r2SCAN gives Pd12Bi3Te (P4/mmm) a reflectance (450 nm) of 62 %, a reflectance (550 nm) of 64 %, a reflectance (633 nm) of 66 % and a reflectance (650 nm) of 65 %.
r2SCAN gives Sc₆Ru₅Sn (Immm, no. 71) a reflectance (450 nm) of 41 %, a reflectance (550 nm) of 45 %, a reflectance (633 nm) of 48 % and a reflectance (650 nm) of 50 %.
r2SCAN predicts that Ni₅Zn₂GeB₂ (P4/mbm, no. 127) has a reflectance (450 nm) of 44 %, a reflectance (550 nm) of 52 %, a reflectance (633 nm) of 55 % and a reflectance (650 nm) of 56 %.
r2SCAN gives Y3Au4 (R-3) a reflectance (450 nm) of 40 %, a reflectance (550 nm) of 59 %, a reflectance (633 nm) of 66 % and a reflectance (650 nm) of 68 %.
r2SCAN gives BaPtSn₃ (I4mm, no. 107) a reflectance (450 nm) of 54 %, a reflectance (550 nm) of 56 %, a reflectance (633 nm) of 55 % and a reflectance (650 nm) of 54 %.
r2SCAN gives Ca2LaCu2Zn2Si4 (Immm) a reflectance (450 nm) of 51 %, a reflectance (550 nm) of 42 %, a reflectance (633 nm) of 42 % and a reflectance (650 nm) of 43 %.
r2SCAN predicts that Sr₂IrAl₂ (R3̄m, no. 166) has a reflectance (450 nm) of 36 %, a reflectance (550 nm) of 50 %, a reflectance (633 nm) of 54 % and a reflectance (650 nm) of 55 %.
r2SCAN predicts that SrLaGaGe (Amm2, no. 38) has a reflectance (450 nm) of 48 %, a reflectance (550 nm) of 46 %, a reflectance (633 nm) of 43 % and a reflectance (650 nm) of 43 %.
r2SCAN gives TaNbMo (Fmm2, no. 42) a reflectance (450 nm) of 58 %, a reflectance (550 nm) of 58 %, a reflectance (633 nm) of 59 % and a reflectance (650 nm) of 60 %.
r2SCAN gives VFe₅ (P4/mmm, no. 123) a reflectance (450 nm) of 53 %, a reflectance (550 nm) of 52 %, a reflectance (633 nm) of 56 % and a reflectance (650 nm) of 57 %.
r2SCAN predicts that La₂Zn₃Ga₅ (P4̄m2, no. 115) has a reflectance (450 nm) of 60 %, a reflectance (550 nm) of 62 %, a reflectance (633 nm) of 62 % and a reflectance (650 nm) of 62 %.
r2SCAN gives ZrFeRh₄Zn₂ (P4/mmm, no. 123) a reflectance (450 nm) of 57 %, a reflectance (550 nm) of 52 %, a reflectance (633 nm) of 53 % and a reflectance (650 nm) of 54 %.